Simulation summary

PBEsol on HSE06 geometries predicts that the N(C)–V(C) center in 3C-SiC (3C polytype, charge 0, spin 1/2, about Cs symmetry, nucleus: C with 4 Si at 1.87 to 1.89 Å, 1.87 Å from the atom with the most spin, mean of 2 alike) has a ¹³C isotropic hyperfine parameter a_iso of 18.6 MHz, a dipolar ¹³C hyperfine coupling constant T (A∥ = a_iso + 2T) of 1.78 MHz and a spin density integrated over the atom's Voronoi cell of 0.020 electrons.